compound  symmetry  case  theory  remark  result
Rb2NaLaF6  I4/m, tetragonal  -  PBEsol  -  CBM effective mass 0.52 m_0
Ni4Co8PdPt3  P3m1, trigonal  -  PET-OMat-S (machine-learned potential)  -  Debye temperature derived from elastic moduli 398.2 K
In2SnTe  I-42d  -  r2SCAN  -  unit cell dimension a 6.674 angstrom; unit-cell edge length c 13.22 angstrom
ordered Ga0.5Al0.5P0.75As0.25  Pm, monoclinic  neutral P-site vacancy (V_P) (site 3 of 3), periodic cell with 32 atoms  HSE06  -  calculated energy separation between the highest filled and lowest empty states 0.000 eV
InGa3AsSb3  Cm  (010) surface, 11.0 Å film  PBEsol  -  surface energy σ 0.38 J/m2
PdNiGeSi  Pmn2_1, orthorhombic  -  r2SCAN  -  DOS within ~0.2 eV of E_F 0.268 states/eV per atom
BaGa  P63/mmc  -  BEEF-vdW  -  calculated E_g 0.00 eV
CoAl5  P-3m1  Ga substituting for Al (site 2 of 3), 1 in 20  SevenNet-0 (machine-learned potential)  -  substitutional energy 0.28 eV
Al3N2As  P3m1  neutral Al interstitial, 48-atom cell, from the pure elements  LDA  doubtful: it includes the strain energy of another functional's geometry  defect formation enthalpy ΔH_f 2.11 eV
BaVAsO6  P312  (11-20) surface, 7.5 Å film  r2SCAN  -  E_vac − E_VBM 7.28 eV
1T-PtS2  -  Sb replacing S (Sb_S), dopant: Sb, 5.56%  r2SCAN+rVV10  -  unit cell dimension a 3.594 angstrom; unit-cell edge length c 4.921 angstrom; average nearest-neighbor distance at the 3-coordinate dopant site 2.615 angstrom; ΔV_atom/V_atom -1.751 %
Mg9Si5  P63/m  Pt substituting for Si (site 3 of 3), 1 in 10  LDA  doubtful: it includes the strain energy of another functional's geometry  substitutional energy -1.32 eV